Computed values

Formula  Symmetry  Functional  Remark  Result
Rb2ZrCl4Br2  I4/mmm  r²SCAN+rVV10+SOC  doubtful: it includes the strain energy of another functional's geometry  ΔHf -2.3 eV atom⁻¹
Sc₄Zr  I4/m  SevenNet-l3i5 (machine-learned potential)  -  lowest Γ-point phonon frequency excluding acoustic modes (imaginary reported as negative) 123.0 cm^-1